Simulation summary

B2 PtZr was studied in r2SCAN meta-GGA, where its density equals 12.74 g/cc, its crystal binding energy relative to isolated atoms equals 6.66 eV atom⁻¹ and its electronic density of states at the Fermi level N(E_F) equals 0.945 per eV per atom.

AgBrF4 [C2/m] was studied in r2SCAN+rVV10, where its density equals 4.78 g/cc and its crystal binding energy relative to isolated atoms equals 2.43 eV atom⁻¹.

Sr2NF [R-3m, #166] was studied in r2SCAN meta-GGA, where its density equals 4.59 g/cc and its energy relative to competing phases equals -55 meV per atom.

Within r2SCAN+rVV10, B4N3F3 [P-62m, #189] is found to have a density of 2.46 g/cc, an energy relative to competing phases of 22 meV per atom and a crystal binding energy relative to isolated atoms of 6.25 eV atom⁻¹.

TaAlBa2O6 [Fm-3m, #225] was studied in r2SCAN meta-GGA, where its density equals 7.58 g/cc, its energy relative to competing phases equals 0 meV per atom and its crystal binding energy relative to isolated atoms equals 6.57 eV atom⁻¹.

Within r2SCAN meta-GGA, Fe2AlSi [Fm-3m] is found to have a density of 6.48 g/cc, an energy relative to competing phases of 33 meV per atom, a crystal binding energy relative to isolated atoms of 4.64 eV atom⁻¹ and an electronic density of states at the Fermi level N(E_F) of 0.63 per eV per atom.

Within r2SCAN meta-GGA, Ti6Ru5Cu4 [I4/mmm] is found to have a density of 8.40 g/cc, an energy relative to competing phases of 30 meV per atom, a crystal binding energy relative to isolated atoms of 5.57 eV atom⁻¹ and an electronic density of states at the Fermi level N(E_F) of 0.36 per eV per atom.

Within r2SCAN meta-GGA, Pd4SrB [Pnma, #62] is found to have a density of 8.68 g/cc, an energy relative to competing phases of -57 meV per atom, a crystal binding energy relative to isolated atoms of 4.62 eV atom⁻¹ and an electronic density of states at the Fermi level N(E_F) of 0.27 per eV per atom.

Within r2SCAN meta-GGA, CaRbCl3 [R-3c, #167] is found to have a density of 2.54 g/cc, an energy relative to competing phases of 6 meV per atom and a crystal binding energy relative to isolated atoms of 3.92 eV atom⁻¹.

Within r2SCAN meta-GGA, Os2NaSi2 [I4/mmm, #139] is found to have a density of 9.31 g/cc, an energy relative to competing phases of 89 meV per atom, a crystal binding energy relative to isolated atoms of 5.54 eV atom⁻¹ and an electronic density of states at the Fermi level N(E_F) of 0.59 per eV per atom.

Within r2SCAN+rVV10, LaPS4 [I41/acd, #142] is found to have a density of 3.35 g/cc, an energy relative to competing phases of -131 meV per atom and a crystal binding energy relative to isolated atoms of 4.68 eV atom⁻¹.

Within r2SCAN+rVV10, CuLuTe2 [Pnma, #62] is found to have a density of 7.68 g/cc, an energy relative to competing phases of 40 meV per atom and a crystal binding energy relative to isolated atoms of 4.38 eV atom⁻¹.

AuTi2N MAX phase was studied in r2SCAN meta-GGA, where its density equals 9.48 g/cc, its energy relative to competing phases equals 37 meV per atom and its electronic density of states at the Fermi level N(E_F) equals 0.36 per eV per atom.

NbS2ICl [Cm, #8] was studied in r2SCAN+rVV10, where its density equals 4.37 g/cc, its energy relative to competing phases equals 148 meV per atom and its crystal binding energy relative to isolated atoms equals 4.02 eV atom⁻¹.

Experiment gives TeO2 (P41212) a cohesive energy of 3.57 eV per atom (heats of formation). Experiment gives TeO2 (paratellurite, P41212) a density of 5.99 g/cm³ (298 K). TeO2 [Pmc21, #26] was studied in r2SCAN+rVV10, where its density equals 5.87 g/cc, its energy relative to competing phases equals 41 meV per atom and its crystal binding energy relative to isolated atoms equals 3.81 eV atom⁻¹.

Ta2CS2 [R3m, #160] was studied in GGA-PBE, where its density equals 7.93 g/cc, its energy relative to competing phases equals 257 meV per atom, its crystal binding energy relative to isolated atoms equals 6.74 eV atom⁻¹ and its electronic density of states at the Fermi level N(E_F) equals 0.47 per eV per atom.